DFT results

amorphous Ga-Zn oxide (Ga:Zn = 1:5), O atom (bonded to 1 Ga and 2 Zn at 1.78 to 1.95 Å), defect-free, quenched sample 1 | r²SCAN with semicore states (remark: such values missed their lab check; a learned potential made the glass) | C_Q (e²qQ/h) of ¹⁷O: 4.31 MHz